Computed values

- amorphous InGaZnO4 of low density (4.75 g/cm³), Zn atom (bonded to 3 O; to 4 O without the defect; 3.85 Å from the defect) at an O vacancy (charge 0; the missing O was bonded to 1 In and 3 Zn; nearest metals Zn at 1.6 Å, In at 1.6 Å, Zn at 2.3 Å, Zn at 3.0 Å and Zn at 3.1 Å): DFT (r2SCAN) (remark: not checked against measurements; a learned potential made the glass; includes a lasting rearrangement of the glass; with the core hole its sign may differ) Zn 1s binding energy shift in the initial-state approximation, relative to the Zn mean in the pristine film 0.04 eV, defect-induced initial-state shift in the Zn 1s binding energy of the same atom 0.18 eV